{"compound": "Ce2InNi2", "space_group": "P4/mbm", "method": "r²SCAN", "density [g/cm3]": 8.38, "cohesive energy per atom [eV atom⁻¹]": 4.38, "total DOS at the Fermi energy [per eV per atom]": 1.32}
{"compound": "BaSb2O4", "space_group": "C2/c", "method": "r²SCAN", "V/N [Å^3/atom]": 18.6}
{"compound": "Ta6Ni8Os8Be7", "space_group": "Fm-3m", "method": "r²SCAN", "V/N [Å^3/atom]": 12.3}
{"compound": "AsGaMnTe", "space_group": "P-4m2", "method": "r²SCAN", "heat of formation [eV atom⁻¹]": -0.27}
{"compound": "BrO4Sm3", "space_group": "Cmcm", "experiment": "BrO4Sm3 (phase not stated): density 6.64 g/cm³ (orthorhombic)", "method": "GGA-PBE", "density [g/cm3]": 6.47, "formation energy with respect to competing phases [meV atom⁻¹]": -12}
{"compound": "Br6Mg2Zr", "space_group": "R3m", "method": "r2SCAN+rVV10", "V/N [Å^3/atom]": 25.7}
{"compound": "FeNaO5P", "space_group": "P-1", "method": "r2SCAN+U", "V/N [Å^3/atom]": 12.0}
{"compound": "scandium aluminate perovskite", "space_group": "Pnma", "method": "r2SCANh", "heat of formation [eV atom⁻¹]": -3.61}